r²SCAN+rVV10 with HSE06 band edges predicts that C2/m CuAl(001) on Cmce Ba2PdF6(100) (remark: this method failed a lab check: a barrier's change between two metals on one substrate) has an electron injection barrier of 1.39 eV and a hole injection barrier of 2.63 eV.

r²SCAN+rVV10 with HSE06 band edges gives cubic Ni3Ge(100) on a monoclinic bismuth oxide (10-1) substrate (remark: this method failed a lab check: a barrier's change between two metals on one substrate) an electron injection barrier of 1.09 eV and a hole injection barrier of 1.97 eV.